According to r²SCAN, Ta6NbRu (I4/mmm) has a width of the hyperbolic frequency range of 0.00 eV.
At the r²SCAN level, Ta$_4$NbRh (Cmmm) shows a width of the hyperbolic frequency range of 0.00 eV.
At the r²SCAN level, metallic silver (R-3m) shows a width of the hyperbolic frequency range of 0.00 eV.
According to r²SCAN, NaAu$_4$Ga$_2$ (P2$_1$/c) has a width of the hyperbolic frequency range of 0.00 eV.
At the r²SCAN level, Ta$_6$Nb (R-3) shows a width of the hyperbolic frequency range of 0.00 eV.
At the r²SCAN level, NiPd2Te2 (Ibam) shows a width of the hyperbolic frequency range of 0.00 eV.
According to r²SCAN+rVV10, Pt$_3$Te$_8$ (R-3) has a width of the hyperbolic frequency range of 0.00 eV.